First-principles data

gas-phase adduct of In(NH$_2$)$_2$F with NH$_3$ preceding protonolysis to In(NH$_2$)$_3$ and HF, singlet
functional: ωB97X-D3(BJ)
H–F distance (bond formed in the reaction): 2.60 Å
Mayer bond order (MBO) of the H–F bond created during the reaction: 0.00

SiF$_2$(OH)$_2$ + H$_2$O → SiF(OH)$_3$ + HF protolysis transition state in the gas phase, singlet path
functional: ωB97X-D3(BJ)
H···F separation in the nascent bond: 1.29 Å
MBO of the forming H–F bond: 0.32

gas-phase reaction Rh(NH$_2$)$_3$F$_3$ + NH$_3$ → Rh(NH$_2$)$_4$F$_2$ + HF
functional: ωB97X-D3(BJ)
r_H–F (new bond in product 2): 0.93 Å
BO_Mayer(H–F) of the new bond in product 2: 0.97

the gas-phase silylation ZrF4 + SiH2Cl2 → Zr(SiHCl2)F3 + HF
functional: ωB97X-D3(BJ)
r_H–F (new bond in product 2): 0.93 Å
BO_Mayer(H–F) of the new bond in product 2: 0.97